At the TASK level, F_i point defect near the interface of a-HfO2 on a-InGaZn4O7 (depth of 4.6 Å in amorphous HfO2 from interface 1, 2 Hf neighbor(s) in charge state +1, 3 Hf neighbor(s) in charge state -1) (remark: one site in one model; a metastable level in HSE06; includes a wider rearrangement of the stack; involves a charge at which the stack's own anions bond to each other; its depth differs with its charge; the same calculation in HSE06 missed its lab check) shows a +1/0 CTL referenced to the VBM of amorphous InGaZn4O7 of 0.52 eV.